Calculated properties

Cu diffusion along the Al Σ5(001) twist GB (fcc) by PBEsol (remark: the same calculation in r2SCAN missed its lab check) -> energy of the substitutional Cu above the most stable state of Cu there 0.00 eV, energy of the pair of substitutional Cu and a vacancy on Al sites above the most stable state of Cu there 0.39 eV, energy of the Cu interstitial or interstitialcy above the most stable state of Cu there 0.26 eV